When WTi₂Al₃ in Amm2 is calculated with PET-OMat-S (machine-learned potential) (remark: without LO-TO splitting), the highest zone-center phonon frequency is 341 cm-1.
When Ti₆CoPd in I4/mmm is calculated with SevenNet-l3i5 (machine-learned potential) (remark: doubtful: it relaxed to a cell whose proportions differ from the given one's by over 8%; without LO-TO splitting), the highest zone-center phonon frequency is 231 cm-1.
We ran rev-vdW-DF2 on CuAlTe2 in Pm (remark: without LO-TO splitting) and found that its highest zone-center phonon frequency is 338 cm-1.
When LiZrRhSi in F-43m is calculated with PBEsol (remark: without LO-TO splitting), the highest zone-center phonon frequency is 434 cm-1.
We ran MACE-MPA-0 (machine-learned potential) on ZrScFe7 in Cm (remark: without LO-TO splitting) and found that its highest zone-center phonon frequency is 269 cm-1.
We ran MACE-MPA-0 (machine-learned potential) on Y₆TaO₁₂ in R-3 (remark: without LO-TO splitting) and found that its highest zone-center phonon frequency is 719 cm-1.
When Y3PdIn5 in P-62m is calculated with PET-MAD-S 1.6 (machine-learned potential) (remark: without LO-TO splitting), the highest zone-center phonon frequency is 167 cm-1.
We ran r2SCAN on NaNi2In2 in C2/m (remark: without LO-TO splitting) and found that its highest zone-center phonon frequency is 280 cm-1.